Simulation summary

1. In2MgGeN4 [I-42m, tetragonal]: MGGAC hole effective mass mh* harmonically averaged over directions 0.377 m_e